Calculated properties

1. ordered Mg₀.₅Zn₀.₅Se (P4̄m2, #115), Si interstitial defect (Siᵢ), chemically ordered alloy: DD-RSH-CAM (remark: a lower state may be missing; a charge may not be stable; this method missed its lab check on levels) emission linewidth at 300 K for hole capture by the +1 charge state 0.62 eV
2. Y₃Al₅O₁₂ garnet, Nb atom occupying an Y lattice site (NbY): DD-RSH-CAM free-to-bound emission linewidth at 300 K (electron capture in charge state +2) 0.71 eV
3. ordered In₀.₂₅Al₀.₇₅P (P4̄3m, #215), Ta atom occupying an In lattice site (TaIn), chemically ordered alloy: hybrid DFT (HSE06) emission linewidth at 300 K for hole capture by the 0 charge state 0.23 eV
4. ordered In₀.₂₅Al₀.₇₅As (P4̄3m, #215), Au atom occupying an Al lattice site (AuAl), chemically ordered alloy: hybrid DFT (HSE06) emission linewidth at 300 K for hole capture by the -2 charge state 0.23 eV
5. ordered Mg₀.₇₅Cd₀.₂₅Te (P4̄3m, #215), Ti interstitial defect (Tiᵢ), chemically ordered alloy: hybrid DFT (HSE06) (remark: a lower state may be missing; this method missed its lab check on levels) emission linewidth at 300 K for hole capture by the +1 charge state 0.30 eV
6. CuAu-ordered Ga₀.₅Al₀.₅As, Pd atom occupying an Al lattice site (PdAl), chemically ordered alloy: DD-RSH-CAM free-to-bound emission linewidth at 300 K (electron capture in charge state 0) 0.26 eV
7. ordered Mg₀.₅Zn₀.₅O (Pmc2₁, #26), Au atom occupying a Mg lattice site (AuMg), chemically ordered alloy: hybrid DFT (HSE06) emission linewidth at 300 K for hole capture by the -1 charge state 0.55 eV
8. ordered Sc₀.₁₂₅Al₀.₈₇₅N (Cm, #8), vanadium atom occupying a Sc lattice site, chemically ordered alloy: hybrid DFT (HSE06) (remark: this method missed its lab check on levels) free-to-bound emission linewidth at 300 K (electron capture in charge state +1) 0.67 eV
9. GaAl7N8 (Cm), Sc on Ga's site, an ordered alloy: DD-RSH-CAM free-to-bound emission linewidth at 300 K (electron capture in charge state +1) 0.62 eV
10. ordered AlSb₀.₇₅As₀.₂₅ (P4̄3m, #215), W atom occupying an Al lattice site (WAl), chemically ordered alloy: hybrid DFT (HSE06) free-to-bound emission linewidth at 300 K (electron capture in charge state +1) 0.25 eV
11. ordered In₀.₅Al₀.₅P (P4̄m2, #115), Ti atom occupying an In lattice site (TiIn): DD-RSH-CAM (remark: this method missed its lab check on levels) emission linewidth at 300 K for hole capture by the -1 charge state 0.24 eV
12. ZrSiO4 (I41/amd), C on Zr's site: DD-RSH-CAM emission linewidth at 300 K for hole capture by the -1 charge state 1.28 eV
13. Al₇BN₈ (Cm, #8), Ag interstitial defect (Agᵢ), chemically ordered alloy: DD-RSH-CAM (remark: a lower state may be missing; this method missed its lab check on levels) emission linewidth at 300 K for hole capture by the 0 charge state 0.87 eV